Sn on Si's site next to interstitial H in diamond cubic Si [Fd-3m] (net spin 0 μB at charge +1 and 1 μB at charge 0, in a metastable form at charge +1) was studied in hybrid DFT (HSE06) (remark: one charge is never the lowest (negative U); other motions may carry the capture; such barriers missed their lab check, and real ones can be far lower), where its Marcus capture barrier (electron capture at charge +1) equals 1.72 eV. P_O in m-hafnium(IV) oxide (O site, CN = 3 (Hf), d_avg = 2.08 Å, M = 1 μB (q = +2), 0 μB (q = +1), metastable at q = +1) was studied in DD-r²SCAN (remark: it has rearranged away from the named sites; one charge is never the lowest (negative U); the host also self-traps holes; such barriers missed their lab check, and real ones can be far lower), where its Marcus capture barrier (hole capture at charge +1) equals 1.11 eV.